Computed values

With PET-OMAD-S (machine-learned potential), we obtain for Cu6GaSn in Pmm2 (+0.8% biaxial strain in the (001) plane) a ΔE vs. the undeformed cell of 0.839 meV atom⁻¹ and a mean in-plane stress σ∥ (positive = tensile) of 1.314 GPa.

Calculations on a sheet of CoFeO₄ (ε_biax = +1% in plane) with CHGNet 0.3.0 (machine-learned potential) yield a ΔE vs. the undeformed cell of 0.017 meV atom⁻¹ and an average in-plane stress σ2D (+ tensile, − compressive) of 0.323 N/m.